* beta-Ga2O3, nearest-neighbor Ca_Ga–Ga_i pair, charge +1, spin 1/2, on the Ga site with 6 O at a mean 2.00 Å, about C1 symmetry, nucleus: Ca with 6 O at 2.16 to 2.30 Å, part of the defect, 5.9 Å from the atom with the most spin: DD-PBE0 on HSE06 geometries (remark: this charge is never the stable one) quadrupole coupling eQVzz/h of ⁴³Ca -3.14 MHz, net spin on the atom (in its Voronoi cell) 0.000 electrons
* fluorinated bixbyite-type Y2O3(111) with 3.1 F atoms/nm² in bridge sites, F atom (in C5HF6O2; bonded to C; 3.2 Å above the adsorbate-free surface's top heavy atom; one of 3 alike) of reacted hexafluoroacetylacetone (enol) (split into C5HF6O2 (on Y) and H (on O)), adsorbed at a surface density of 0.52 × 10¹⁴ per cm²: HSE06 ΔSCF on r2SCAN+rVV10 geometries (remark: not checked against measurements; other products may be lower) core-level F 1s binding-energy shift (relative to F bonded to C in gaseous Hhfac, a mean over 3 such atoms) -1.18 eV